Computed values

## free-standing (100) slab of monoclinic (P21/c) HfO$_2$ with 6 cation layers, under -1.5% biaxial strain, clean surfaces
HSE06 on r2SCAN+rVV10 geometries results
remark: this method missed its lab check; the k-mesh can miss a band edge
mean bulk-based ionization potential (IP) of the top and bottom surfaces: 8.63 eV

## wurtzite-phase AlN (0001) layer between two grounded Si-terminated NiSi$_2$ (111) contacts, 8 cation layers thick, fluorite-structure NiSi$_2$ strained to match the film, single domain with abrupt interfaces
HSE06 band edges on the r2SCAN+rVV10 line-up results
remark: this method missed its lab check; the electrode is strained by up to 5.8%; an electrode reconstructed
n-type Schottky barrier with polarisation pointing away from the interface: 1.94 eV
Schottky barrier for electrons Φ$_{Bn}$ (P toward the contact): 2.96 eV
φ$_{Bp}$ at the interface where P points from the electrode into the film: 3.76 eV
hole barrier Φ$_h$ at the interface with positive bound polarization charge: 2.74 eV

## O1 Zn1, Ru-on-Zn substitution, charge +3, spin 1/2, about Cs symmetry, nucleus: Ru with 5 O at 1.77 to 2.08 Å, part of the defect and with the most spin
r2SCAN on HSE06 geometries results
remark: transition-metal guests' couplings missed their lab check; the orbital term is left out, and may be large
¹⁰¹Ru isotropic hyperfine constant: 66.1 MHz
axial HFC constant b for Ru-101 (A$_{parallel}$ = a + 2b): 29.4 MHz

## an isolated pair of neutral Ru and Au atoms, lowest electronic state found, spin-unrestricted
scalar-relativistic r2SCAN results
spin-squared expectation value ⟨S²⟩ at 0.9 Å: 3.76
spin-squared expectation value ⟨S²⟩ at 1 Å: 3.76
spin-squared expectation value ⟨S²⟩ at 1.1 Å: 3.76
spin-squared expectation value ⟨S²⟩ at 1.2 Å: 3.76
spin-squared expectation value ⟨S²⟩ at 1.3 Å: 3.76
spin-squared expectation value ⟨S²⟩ at 1.4 Å: 3.76

## amorphous In-Ga-Zn-O (In:Ga:Zn = 2:3:1), Ga atom (bonded to 4 O; 2.49 Å from the defect) at interstitial H (charge -1; as H on metal; nearest metals Ga at 1.6 Å, Zn at 1.7 Å, Ga at 2.5 Å, Ga at 3.0 Å and In at 3.0 Å)
LAK on r2SCAN geometries results
remark: such values missed their lab check; a learned potential made the glass; usually not the lowest form at this charge; includes a lasting rearrangement of the glass; the sign means little, as η is near 1
gallium-71 quadrupolar coupling C_Q: -20.7 MHz

## gas-phase reaction SnH3(OiPr) → SnH4 + Me2CO
ωB97M-V//PBE0-D3(BJ) results
remark: not checked against measurements
H$_{TS}$ − H$_{reactants}$ at 298 K, single step: 204.3 kJ/mol
activation Gibbs energy ΔG‡ at 298 K and 1 bar for a single step: 208 kJ/mol
activation Gibbs energy ΔG‡ at 500 K and 1 bar for a single step: 210 kJ/mol
activation Gibbs energy ΔG‡ at 700 K and 1 bar for a single step: 211 kJ/mol

## the aqueous oxidation of the Ge-Si bond of Ge(SiH3)3-SiH3 (a cluster model of SiGe) by HO2⁻, 3 further explicit waters, etchant at 1 mol/L, multistep oxidation
ωB97M-V/C-PCM//B3LYP-D4 results
remark: this method missed its lab check; the vibrations don't confirm a saddle; a lower path may exist; ωB97M-V's barriers for Ge and SiGe are far above those from measured etch rates
effective activation Gibbs energy at 25 °C (maximum rise above the lowest preceding minimum, reactants included): 37.9 kJ/mol
per-bond log10 TST rate (rate in s⁻¹) for 1 M etchant at T = 25 °C: 6.2

## amorphous In-Ga-Zn-O (In:Ga:Zn = 1:1:2), O atom (neighbours In at 2.13 Å (which has 5 O), In at 2.21 Å (5 O), In at 2.23 Å (6 O), In at 2.27 Å (6 O); 2.52 Å from the defect) at interstitial H (charge -1; as H on metal; nearest metals Zn at 1.5 Å, In at 2.0 Å, In at 3.3 Å, Zn at 3.6 Å and In at 3.7 Å)
LAK on r2SCAN geometries results
remark: such values missed their lab check; a learned potential made the glass; usually not the lowest form at this charge; includes a lasting rearrangement of the glass
¹⁷O quadrupolar coupling constant C_Q: -3.16 MHz
quadrupolar asymmetry parameter η$_Q$: 0.47

## bare copper(111), reaction RuO4 → RuO3* + O* at a full inhibitor layer of 2,2,6,6-tetramethyl-3,5-heptanedione (enol) (bound by Hthd → C11H19O2* + ½ H2; 1.3 per nm²), less one molecule per cell,, 1.48 nm² of surface per supercell
rev-vdW-DF2//r2SCAN+rVV10 results
remark: not checked against measurements; the inhibitors move aside, over an unknown barrier
E$_{TS}$ relative to the separated reactants: -2.02 eV
activation barrier from the adsorbed state: 0.88 eV
inhibitor-induced shift in transition-state energy (inhibited minus uninhibited surface, each at its best site): -0.23 eV
energy change of reaction from isolated reactants to adsorbed products: -2.30 eV

## adsorbate-free Si(100) with buckled Si-Si dimers in a p(2×2) arrangement, surface Si atom (bonded to 3 Si, and to C of the adsorbate; 0.4 Å below the adsorbate-free surface's top heavy atom; one of 4 alike) beside intact adsorbed hexafluorobutadiene, adsorbate coverage of 0.85 per nm²
r2SCAN+rVV10 results
minimum Si–Si bond length: 2.32 Å
longest Si-Si bond distance: 2.38 Å
Si–C(ads) bond length: 2.00 Å

## bare tungsten(110), (diisopropylamino)silane adsorbed on a full inhibitor layer of (dimethylamino)trimethylsilane (bound by SiMe3(NMe2) → SiC5H14N* + ½ H2; 2.0 per nm²), 1.48 nm² of surface per supercell
r2SCAN+rVV10 results
remark: not checked against measurements; the inhibitors move aside, over an unknown barrier
adsorption energy of the intact molecule, negative when bound: -1.32 eV

## substitutional nitrogen impurity (N_O) in an amorphous oxide of Ga and Zn in the atomic ratio 1:5, O site, first-shell Zn at 1.93, 1.95, 1.95 and 2.02 Å in the undefected cell
HSE06 (relaxed in HSE06) results
remark: a learned potential made the glass; not checked against measurements, and a related check on crystals missed; one site in one model
effective U parameter (correlation energy): 0.33 eV

## orthorhombic Pd2 Zn1 [Pnma], r2SCAN-relaxed structure, b < a < c
r²SCAN results
(ρ₀λ)_a, constant mean free path: 14.1 ×10⁻¹⁶ Ω m²
resistivity–mean free path product for transport along b, constant-λ approximation: 26.3 ×10⁻¹⁶ Ω m²
ρ₀λ product along c (constant mean free path approximation): 15.0 ×10⁻¹⁶ Ω m²
resistivity scaling figure of merit ρλ (constant-λ approximation, from orientation-averaged σ): 17.1 ×10⁻¹⁶ Ω m²

## bare ruthenium(0001), reaction Ru(tmm)(CO)3 → Ru(tmm)(CO)2* + CO* (Ru(tmm)(CO)3 = tricarbonyl(trimethylenemethane)ruthenium) at a full inhibitor layer of acetylacetone (enol) (bound by Hacac → C5H7O2* + ½ H2; 2.5 per nm²), less one molecule per cell,, 1.57 nm² of surface per supercell
rev-vdW-DF2//r2SCAN+rVV10 results
remark: not checked against measurements
energy change of reaction from isolated reactants to adsorbed products: -2.31 eV

## gas-phase reaction MoOF4 + SiH(NH2)3 → MoH(O)F3 + SiF(NH2)3, second reactant: a molecular model of a hydride on nitride; surface modeled: silicon nitride
PW6B95-D3(BJ)//ωB97X-D3(BJ) results
remark: not checked against measurements
molar reaction enthalpy Δ$_r$H at T = 298 K: -55.6 kJ/mol

## supported Ta_4 cluster on a single layer of WS$_2$, most favorable adsorption geometry found, cluster unreacted with the surface
r2SCAN+rVV10 results
remark: this method missed its lab check; rests on an intact structure that is metastable against reacting with the surface; the program warned about an electronic state
E$_b$ = [n E$_{adatom}$/slab − E$_{cluster}$/slab − (n − 1) E$_{slab}$]/n: 2.75 eV
E_(N−1) + E$_1$ − E$_N$ (adsorbed clusters and isolated adatom): 3.91 eV
ΔE per atom relative to bulk metal: 3.21 eV
per-atom atomization energy of the supported cluster, to free atoms and the bare surface: 5.09 eV

## alpha-quartz SiO$_2$, pair made of a N-on-O substitution and a Ga-on-Si substitution, charge 0, spin 1, about C1 symmetry, nucleus: O with 2 Si at 1.59 to 1.63 Å, 2.7 Å from the atom with the most spin
HSE results
isotropic ¹⁷O HFCC: -3.03 MHz
anisotropic part b of the ¹⁷O hyperfine interaction (A∥ = a$_{iso}$ + 2b): -1.13 MHz
¹⁷O NQCC: -5.10 MHz
electric field gradient asymmetry parameter: 0.32
Voronoi atomic spin population ρ: 0.014 electrons
s contribution to the site's PAW-sphere spin magnetisation: 0.001 electrons

## EtI adsorbed on bare TiN(100), coverage 0.86 per nm², intact
vdW-DF2 results
remark: the same calculation in r2SCAN+rVV10 missed its lab check
adsorption energy, defined as E(adsorbate/surface) − E(surface) − E(free adsorbate): -0.51 eV

## orthorhombic Ni1 Si1 [Pnma], Cl at a vacancy trap on the Si sublattice, Cl adjacent to 6 Ni
r²SCAN results
remark: rough, from a coarse k-mesh
defect relaxation volume: 7.4 Å3

## gas-phase electron-impact dissociative ionization SiHFClI + e⁻ → F⁺ + SiHClI + 2e⁻
B2GP-PLYP-D3(BJ)//ωB97X-D3(BJ) results
remark: not checked against measurements
0 K thermochemical limit for the reaction: 23.77 eV

## the gas-phase reaction Co(iPr-amd)2 → Co(iPr-amd)(CH3) + CH3CH(CH3)NC(CH3)NCHCH3, iPr-amd: N,N'-diisopropylacetamidinate
rev-vdW-DF2//PBE0-D3(BJ) results
remark: not checked against measurements
enthalpy change for the reaction at 298 K: 227.1 kJ/mol

## otherwise H-terminated Si(001)-(2×1), reaction GeH3* + H* → GeH2* + H2(g) (elimination from an adsorbed fragment; the group's H leaves with the other site's H) at the two atoms of one dimer (Ge-GeH3 and Ge-H), slab model with a 2.36 nm² lateral cell
rev-vdW-DF2//r2SCAN+rVV10 results
remark: not checked against measurements; may be too high, as the path was followed without spin
activation energy E$_a$: 1.78 eV

## monoclinic (P21/c) Hf0.5Zr0.5O2 with Sc on 6.25% of the cation sites and Ta on 6.25% of the cation sites, stress-free, one quasi-random Hf14Zr14Sc2Ta2O64 cell
HSE06 on r2SCAN+rVV10 geometries results
remark: not checked against measurements
computed VBM–CBM gap (counting any defect levels): 5.14 eV

## gaseous GeMe3Cl, name: chlorotrimethylgermane
CCSD(T)//ωB97X-D3(BJ) results
remark: not checked against measurements; the ion is at best metastable; a dipole-bound anion wouldn't show in this basis
EA_ad (anion is a loosely bound fragment complex): -0.46 eV